Calculated properties

Ca8BiSbTe4Br2 in C222
functional: PET-MAD-S 1.6+D3(BJ) (machine-learned potential)
G$_{Hill}$: 25.11 GPa
isotropic Young's modulus in the Voigt–Reuss–Hill (VRH) scheme: 61.40 GPa
Γ-point frequency of the computational cell's topmost phonon branch: 234.4 cm^-1
formation energy referenced to the Cccm phases of Ca$_{4}$BiTe$_{2}$Br and Ca$_{4}$SbTe$_{2}$Br: 0.736 meV per atom
Poisson's ratio (Voigt–Reuss–Hill average): 0.223
longitudinal acoustic velocity (polycrystalline average): 4.008 km s⁻¹